Within RPBE, ScAlN₂ (space group Pna2₁) is found to have a ΔH_f of -1.54 eV atom⁻¹. Within GLLB-SC, Mg₃Hg₃S₅Se (space group P3m1) is found to have an average electron effective mass of 0.14 m_e. Cs₂Zn₃N₂Se (space group P6/mmm) was studied in MACE-MPA-0 (machine-learned potential), where its ΔH_f equals -0.14 eV atom⁻¹. HfZrN2 (space group P4/mmm) (at 9 GPa) was studied in rSCAN, where its mean atomic volume equals 11.4 Å³/atom.